| crystal | system | method | remark | etch product desorption energy [eV] |
|---|---|---|---|---|
| F-covered monoclinic HfO<sub>2</sub>(-111), 18.3 F atoms/nm² | reaction Hf(NMe2)* + 3 F* → Hf vacancy + HfF3(NMe2)(g) at a top Hf atom (originally bonded to already come out onto the surface, 6.3 Å from its site, and has 6 F), in a rebuilt form of the surface, 1.31 nm² cell | RPBE//r²SCAN+rVV10 | not checked against measurements; the surface has many rebuilt forms, and lower ones may exist; the surface is metastable, as it has a lower form | 0.98 |
| amorphous AlF3 | reaction AlCl2* + F* → Al vacancy + AlFCl2(g) at a top Al atom (originally bonded to 5 F), 1.39 nm² cell | ωB97M-V//r²SCAN+rVV10 | not checked against measurements; one site of one small amorphous model | 3.89 |
| fluorinated (0001)-oriented alpha-phase Al<sub>2</sub>O<sub>3</sub>, fluorine areal density 10.2×10¹⁴ cm⁻² | reaction Al(CO)2* + 3 F* → Al vacancy + AlF3(CO)2(g) at a top Al atom (originally bonded to 3 F and 3 O), in a rebuilt form of the surface, 1.37 nm² cell | rev-vdW-DF2//r²SCAN+rVV10 | not checked against measurements; a state may be metastable; the starting site has a lower form; the surface has many rebuilt forms, and lower ones may exist | 3.83 |